{"compound": "O at the Σ3 (112)[1-10] symmetric tilt grain boundary in fcc Rh", "system": "1.41 solute atoms per nm²", "method": "PBEsol", "remark": "the same calculation in r2SCAN missed its lab check", "segregation energy at the most stable site, relative to the most stable site in bulk Rh (negative = bound) [eV]": -1.14}